Simulation summary

We ran EAM (force field) on Ti5Al2 (C2/m) (remark: doubtful: it relaxed to a cell whose proportions differ from the given one's by over 8%) and found that its bulk modulus is 115 GPa.
When Ta2Nb2CN3 (#38) is calculated with MACE-MPA-0 (machine-learned potential), the bulk modulus is 352 GPa.
We ran HSE on AgLaCu (P4/nmm) and found that its bulk modulus is 53 GPa.
We ran MACE-MPA-0 (machine-learned potential) on NbAuIn2 (#123) and found that its bulk modulus is 113 GPa.
When YNbO4 (#13) is calculated with HSEsol+SOC, the bulk modulus is 171 GPa.
We ran GGA-PBEsol on Cd5S2Se2Te (#160) and found that its bulk modulus is 52 GPa.
When Sr2Au (Fm-3m) is calculated with PET-OMAD-S (machine-learned potential), the bulk modulus is 26 GPa.
We ran GGA-PBEsol on antiperovskite Mg3NAs (Pm-3m) and found that its bulk modulus is 92 GPa.
We ran HSE on VWAuPt (#47) and found that its bulk modulus is 263 GPa.
We ran PET-MAD-S 1.6 (machine-learned potential) on Ga2SnS (#122) and found that its bulk modulus is 47 GPa.
We ran GGA-PBEsol on Y4ZnGa3 (P4/mmm) and found that its bulk modulus is 72 GPa.
When CoIr7 (Fm-3m) is calculated with PET-OMat-S (machine-learned potential), the bulk modulus is 293 GPa.